In₄NAs₃ (P2₁), Al_In (site 2 of 4), 1 of 16 replaced | HSE | computed electronic gap between occupied and empty levels: 0.037 eV